[DFT (r2SCAN)] ReNiRu2 in Pmm2: calculated band-gap energy = 0.00 eV